Computed values

AlB5N6 in R3, v_N⁰ (site 1 of 4), 48 atoms/cell by GGA-PBEsol -> net magnetic moment of the simulation cell (spin only) 1 μ_B, largest on-site spin moment 0.318 μ_B
TiTa3Nb2C3 in Cm, v_Ta⁰ (site 3 of 3), 27 atoms/cell by r²SCAN -> mean density of states in a window of roughly ±0.4 eV centred on E_F 0.503 states/eV per atom